First-principles data

With MACE-MPA-0 (machine-learned potential), we obtain for Al2Ni4Ir2C [P4/mmm] an E_form of -0.37 eV atom⁻¹.

Calculations on CdBa2Sb2 [Cmc2_1] with SevenNet-l3i5 (machine-learned potential) (remark: without LO-TO splitting) yield a top zone-centre optical mode of 114 cm^-1.

Calculations on RbPbBr3 [R-3c] with SCAN yield a calculated minimum direct band gap of 2.461 eV.

Calculations on Sr2ZrBiO6 [P21/c] with LDA yield a near-Fermi-level density of states (DOS, window half-width ≈ 0.4 eV) of 0.209 states/eV per atom.

Calculations on AuFe4Ti5 [P4/mmm] with PBEsol yield a calculated electronic band gap of 0.00 eV.

Calculations on NiCo3 [P-6m2] with PBEsol yield a unit cell dimension a of 2.461 angstrom, a c lattice constant of 7.969 angstrom, a density of 9.357 g/cc, a mean nearest-neighbour (NN) spacing of 2.444 angstrom, a minimum first-shell coordination distance d_min of Ni of 2.452 angstrom and a d_max from Ni to its first coordination shell of 2.461 angstrom.

With PBEsol, we obtain for YBa5C6 [C2/m] a minimum first-shell coordination distance d_min of Ba of 2.773 angstrom.

With r2SCAN, we obtain for NiAgCu6 [P2/m] a near-Fermi-level density of states (DOS, window half-width ≈ 0.2 eV) of 0.350 states/eV per atom.

Calculations on FeAuFBr3 [P1] with r2SCAN+D3(BJ) (remark: doubtful) yield a CBM effective mass of 6.15 m_0.

With r2SCAN, we obtain for Sn2AuCuCa [Cm] an average volume per atom of 22.9 Å³/atom.

Calculations on RuLaSr2O6 [P4/mmm] with r2SCAN yield an E_form of -2.34 eV atom⁻¹.

With TASK, we obtain for TaPtF6 [C2/m] (-3.6% biaxial strain in the (100) plane) a near-Fermi-level density of states (DOS, window half-width ≈ 0.2 eV) of 0.505 states/eV per atom.

Calculations on a sheet of InSe (+1.6% uniaxial strain along a shortest lattice vector, other dimensions held) with PBEsol yield an ionization potential of 5.96 eV.

Calculations on wadsleyite (Mg2SiO4) [Imma] (at 5 GPa) with HSE06+BSE yield an optical reflectance for 589 nm light of 7.162 % and an index of refraction n for 589 nm light of 1.731. When Mg2SiO4 (β, Imma) at ambient pressure is measured, the refractive index is 1.702 (polycrystal, at 589 nm, mean index, very fine-grained pseudo-isotropic sample).

With BLYP, we obtain for Ni2MoTaTi2 [P4mm] an E_form of -0.28 eV atom⁻¹.

With HSE06, we obtain for Ir9MnV2 [P4/mmm] (remark: not the ground state) a near-Fermi-level density of states (DOS, window half-width ≈ 0.4 eV) of 0.461 states/eV per atom, an electron spin polarization in an energy window around EF of 23.20 % and a maximum local spin moment of 4.071 μ_B.

Calculations on LaCaSrBaTe4 [P2/m] with HSE06 yield a Debye characteristic temperature from elastic data of 208.9 K.

With HSE06, we obtain for AlSrBa2O [P4/mmm] a lowest Γ-point phonon frequency excluding acoustic modes (imaginary reported as negative) of 54.42 cm^-1.

Calculations on Ti3Sr4O10 [I4/mmm] (at 12 GPa) with r2SCAN yield a unit cell dimension a of 3.829 angstrom, a c lattice constant of 27.60 angstrom, a density of 5.368 g/cc, a mean nearest-neighbour (NN) spacing of 2.066 angstrom, a minimum first-shell coordination distance d_min of Sr of 2.389 angstrom and a d_max from Sr to its first coordination shell of 2.723 angstrom. When Ti3Sr4O10 (Ruddlesden-Popper, I4/mmm) at ambient pressure is measured, a = 3.9, c = 28.1 Å.

Calculations on In6AgZnAu4Y4La2 [Imm2] with r2SCAN+rVV10 yield a calculated electronic band gap of 0.00 eV.

Calculations on MnLa2CdO6 [R-3] with PBEsol yield an elastic constant C44 of 24.42 GPa, a maximum local spin moment of 2.508 μ_B, a νH of 0.389, a longitudinal wave speed cL in a polycrystal of 5.212 km/s, a transverse sound velocity vt of the polycrystalline aggregate of 2.226 km/s and a Debye characteristic temperature from elastic data of 321.2 K.

Calculations on C22H24S2 [P-1] (at 2 GPa) with HSE06+D3 yield a d_max from H to its first coordination shell of 1.095 angstrom and a ΔV/V0 of -11.89 %.

Calculations on L12 Ni3Pt (+2% biaxial strain in the (111) plane) with r2SCAN yield a magnetization M of 0.72 μ_B/atom. Experimentally, unstrained Ni3Pt (Cu3Au type (L1_2), ordered, Pm-3m) has a saturation moment per atom of 0.38 μB (annealed, ordered; extrapolated to 0 K).

Calculations on Zr6PdBi2 [P-62m] with LAK (remark: doubtful: it includes the strain energy of another functional's geometry) yield an E_form of -0.34 eV atom⁻¹.